We ran DFT-r2SCAN on a neutral In monovacancy in trigonal YSc<sub>3</sub>In<sub>2</sub>N<sub>6</sub> (P-3m1, #164) (pure-element reservoirs, 36-atom supercell) and found that its formation energy is 5.7 eV.
When the (010) surface plane of orthorhombic PtPd<sub>5</sub>GeSi<sub>2</sub> (Amm2, #38) (22.3 Å thick layer) is calculated with DFT-r2SCAN, the surface energy is 1.5 J/m2.
We ran DFT-r2SCAN on the (110) surface of Y5PtAu4 (P4/mmm) (10.0 Å film) and found that its density of states within about 0.2 eV of the Fermi level is 0.750 states/eV per atom.
We ran DFT-r2SCAN on Nb substituting for Sn in MgCu2SnTe4 (I-42m) (1 in 4) and found that its substitution energy is 0.6 eV.
When the (010) surface plane of orthorhombic BeZnSe<sub>2</sub> (Pmc2<sub>1</sub>, #26) (19.8 Å thick layer) is calculated with DFT-PBEsol, the surface energy is 0.5 J/m2.
When Sc substituting for Ge in GeSe2 (I-42d) (1 in 10) is calculated with DFT-PBEsol (remark: doubtful: the moment doesn't fit the electron count, so bands are partly filled on this k-mesh), the net spin moment of the cell is 0.783 μB and the largest spin moment on one atom is 0.028 μB.
When tetragonal V<sub>2</sub>MoAl (P4<sub>2</sub>/mmc, #131) is calculated with PET-OMat-S (machine-learned potential), the bulk modulus is 169 GPa.
When orthorhombic LaNi<sub>2</sub>Pt<sub>2</sub>Ga<sub>6</sub> (Amm2, #38) is calculated with DFT-PBEsol, the density of states within about 0.4 eV of the Fermi level is 0.386 states/eV per atom, the shear modulus (Hill average) is 50.84 GPa, the Young's modulus (Hill average) is 135.7 GPa, the highest zone-centre vibration of the computed cell is 231.3 cm⁻¹, the Poisson's ratio (Hill average) is 0.334 and the longitudinal speed of sound in a polycrystal is 4.489 km/s.
When a two-dimensional crystal of rhombohedral Nb<sub>3</sub>VTe<sub>8</sub> (R-3m, #166) (3-layer stack) is calculated with PBEsol+DMFT (remark: not the ground state), the largest lasting moment of a d shell in the paramagnet is 2.004 μB and the largest instantaneous moment of a d shell is 2.558 μB.
We ran DFT-r2SCAN on a neutral Au antisite on the Sn site (4-fold site) in rhombohedral Pd<sub>6</sub>AuSn<sub>12</sub> (R-3, #148) (38 atoms per supercell) and found that its density of states within about 0.4 eV of the Fermi level is 0.422 states/eV per atom.
When Bi3SbGe2O10 (P1) is calculated with DFT-r2SCAN, the volume is 15 Å³/atom.
We ran HSE12 on the (110) surface plane of tetragonal RuRh<sub>4</sub>Al<sub>5</sub> (P4/mmm, #123) (4.2 Å thick layer) and found that its computed band gap is 0.0 eV.
When a neutral Co monovacancy in shandite-type Co<sub>3</sub>Sn<sub>2</sub>Se<sub>2</sub> (28 atoms per supercell) is calculated with HISS, the largest spin moment on one atom is 1.800 μB.
We ran DFT-PBEsol on Cd substituting for Sc (site 2 of 2) in Sc2TaNbO8 (P2) (1 in 4) and found that its computed widest gap near the Fermi level is 3.589 eV and its computed gap between filled and empty levels is 0.000 eV.
We ran r2SCAN+D3(BJ) on orthorhombic Ag<sub>2</sub>BiSbO<sub>2</sub>S<sub>2</sub> (Imma, #74) and found that its volume is 17 Å³/atom.
We ran BEEF-vdW on a neutral Pb antisite on the Po site in rock-salt PbPo (32-atom supercell, Po-rich conditions) (remark: doubtful: it includes the strain energy of another functional's geometry) and found that its formation energy is 2.2 eV.
We ran DFT-PBEsol on Mg3Zn2 (Immm) and found that its bulk modulus is 51 GPa.
When orthorhombic Sr<sub>8</sub>Cu<sub>7</sub>Pd (Amm2, #38) (near configuration) is calculated with BEEF-vdW, the density of states within about 0.4 eV of the Fermi level is 0.597 states/eV per atom.
When a Cd atom occupying an Au lattice site in hexagonal Ta<sub>4</sub>AuSiC<sub>2</sub> (P-6m2, #187) (1 in every 4 substituted) is calculated with r2SCAN+SOC, the substitution energy is 0.6 eV.
We ran DFT-r2SCAN on orthorhombic CaPdZn<sub>2</sub>Ge (Imm2, #44) and found that its density of states within about 0.2 eV of the Fermi level is 0.454 states/eV per atom.
We ran TASK on a two-dimensional crystal of monoclinic LiTlCl<sub>4</sub> (C2/m, #12) (2-layer stack) and found that its ionization potential is 8.7 eV.
We ran DFT-HSE06 on the (11-20) surface plane of rhombohedral Ti<sub>2</sub>GaC (R-3m, #166) (6.1 Å thick layer) and found that its work function is 3.3 eV.
When the (110) surface plane of cubic NbVMo<sub>2</sub> (Fm-3m, #225) (8.8 Å thick layer) is calculated with DFT-PBEsol, the work function is 4.6 eV.
We ran SG4 on the (10-10) surface of AgAlO2 (P63/mmc) (7.5 Å film) and found that its ionization potential is 5.0 eV.
When a (110) film of CaNbRh2 (about 9 Å thick (on the ordered crystal's own axes)) is calculated with DFT-PBEsol, the lattice constant a is 4.437 Å, the lattice constant b is 7.249 Å, the mean distance to the nearest neighbour is 2.689 Å and the height between the outermost atoms is 7.686 Å.
When a sheet of ZrTeSe4 (C2/m) (2 layers) is calculated with r2SCAN+D3(BJ) (remark: doubtful), the electron effective mass is 0.17 m_e.
When the (0001) surface plane of trigonal Ru<sub>4</sub>Rh (P-3m1, #164) (21.3 Å thick layer) is calculated with DFT-r2SCAN, the density of states within about 0.2 eV of the Fermi level is 1.067 states/eV per atom.
When the (010) surface plane of orthorhombic Mg<sub>5</sub>Sn<sub>2</sub> (Ibam, #72) (14.1 Å thick layer) is calculated with DFT-r2SCAN, the surface energy is 0.6 J/m2.
When a (11-20) film of KCuCl2 (about 10 Å thick (on the ordered crystal's own axes), with Cs for the outermost K) is calculated with DFT-HSE06, the computed band gap is 4.7 eV.
When a Sb atom occupying a Se lattice site (site 2 of 3) in rhombohedral Cd<sub>5</sub>Zn<sub>2</sub>Se<sub>3</sub>Te<sub>4</sub> (R3m, #160) (1 in every 9 substituted) is calculated with r2SCAN+D4 (remark: doubtful), the net spin moment of the cell is 0.199 μB and the largest spin moment on one atom is 0.023 μB.
When the (110) surface of RuPt5 (P4/mmm) (5.8 Å film) is calculated with DFT-HSE06 (remark: doubtful: it includes the strain energy of another functional's geometry), the surface energy is 2.3 J/m2.
When orthorhombic Sc<sub>6</sub>TeSe (Amm2, #38) is calculated with LAK (remark: doubtful: it includes the strain energy of another functional's geometry), the formation energy is -0.7 eV/atom.